First-principles data

At the rev-vdW-DF2 level, an ordered monolayer of the amine C18H39N (R-NH2 → RNH2*, R = octadecyl) on bare (111)-oriented platinum surface (areal density 4.28 nm⁻², 2-molecule supercell) (remark: this kind of calculation missed its lab check; such changes were mostly too negative) shows a Φ_coated − Φ_uncoated of -3.42 eV.